DFT results

PBEsol run on AgCu3 (space group Pmmm) (remark: doubtful) finished: mean Fermi velocity = 9.350 10⁵ m/s
PET-MAD-S 1.6 (machine-learned potential) run on BeZnTeSe (space group Pmc2_1, no. 26) finished: formation energy = -0.7 eV per atom
PBEsol run on Sc2In2YN5 (space group R3m, no. 160) finished: lowest optical phonon at the zone centre (negative if imaginary) = 78.82 cm⁻¹, mean electronic relative permittivity = 9.342, lattice thermal conductivity across the c axis at 300 K = 9.529 W/(m K), long-wavelength refractive index (mean over directions) = 3.056
LDA run on TaNb3Mo4 (space group Pmm2, no. 25) finished: density of states within about 0.2 eV of the Fermi level = 1.029 states/eV per atom
r2SCAN run on Hg2SnSiAs4 (space group I-4, no. 82) finished: formation energy = 0.0 eV per atom
DD-RSH-CAM run on InNbO4 (space group P2/c), at 8 GPa finished: theoretical band gap = 6.2 eV
PBEsol run on SrAg5Cd (space group I-4m2, no. 119) (remark: without LO-TO splitting) finished: highest zone-center phonon = 194 cm⁻¹
HSE06 run on MgZn3Ge4As8 (space group P1) finished: theoretical smallest direct gap = 1.075 eV
r2SCAN+rVV10+SOC run on La2Rh4NiPdB2 (space group I4/mmm, no. 139), -3% [001] uniaxial strain finished: theoretical band gap = 0.0 eV
PBEsol run on NbMo4Si (space group Amm2, no. 38), +1% [001] uniaxial strain finished: volume = 15 Å³ per atom
PET-OMat-S (machine-learned potential) run on CdRuPdIn (space group F-43m, no. 216) finished: longitudinal speed of sound in a polycrystal = 4.424 km/s, transverse speed of sound in a polycrystal = 2.231 km/s, elastic Debye temperature = 288.4 K
PET-OMat-S (machine-learned potential) run on MgIn2Cl4 (space group C2/m) finished: volume = 29 Å³ per atom
HSE06 run on FeGaGe (space group F-43m, no. 216) (remark: without LO-TO splitting) finished: highest zone-center phonon = 224 cm⁻¹
HSE06 run on BaSnBiTaO6 (space group Cm, no. 8) finished: theoretical band gap = 3.3 eV
GW (G₀W₀@HSE06) run on In2GaAlP4 (space group Cm, no. 8), -3.6% biaxial strain parallel to (100), zero out-of-plane strain finished: theoretical band gap = 1.7 eV; vs measured: unstrained Al0.25Ga0.25In0.5P (alloy, F-43m): band gap = 2.25 eV (disordered alloy, at direct-indirect crossover composition)
PBEsol run on Sr2LaTaO6 (space group R-3), on the lattice of Ba2LaTaO6 finished: theoretical smallest direct gap = 3.898 eV
r2SCAN0 run on In5Ga2Sb3As4 (space group R3m) finished: theoretical smallest direct gap = 0.300 eV
TASK run on RbLiMgS2 (space group I-4m2, no. 119) finished: electron effective mass = 0.47 electron masses
HSE06 run on Hf2Nb3V3S12 (space group P1, no. 1) finished: density = 4.789 g/cm³, mean distance to the nearest neighbour = 2.372 Å, lattice constant a = 7.639 Å, lattice constant b = 7.706 Å, lattice constant c = 7.743 Å, mean distance from Nb to its 9 nearest neighbours = 2.686 Å
optB88-vdW run on Al2GaAs3 (space group R3, no. 146) finished: hole mass (harmonic mean over directions) = 0.181 m_e
PBEsol run on Co2PdNi2 (space group C2/m, no. 12) finished: density = 10.01 g/cm³, mean distance to the nearest neighbour = 2.445 Å, lattice constant a = 7.916 Å, lattice constant b = 3.565 Å, lattice constant c = 5.613 Å, β of the conventional cell = 134.3 °
r2SCAN+rVV10 run on massicot (lead(II) oxide), biaxial ε_∥ = +1%, (100) plane finished: lowest optical phonon at the zone centre (negative if imaginary) = 42.28 cm⁻¹
PBEsol run on MoPt2 (space group Immm, no. 71), -0.5% [100] uniaxial strain (remark: without LO-TO splitting) finished: highest zone-center phonon = 186 cm⁻¹
r2SCAN run on inverse spinel cadmium stannate (space group Imma, no. 74) finished: density = 6.904 g/cm³, mean distance to the nearest neighbour = 2.113 Å, lattice constant a = 6.411 Å, lattice constant b = 6.457 Å, lattice constant c = 9.470 Å, mean distance from the Cd site to its first shell of neighbours = 2.261 Å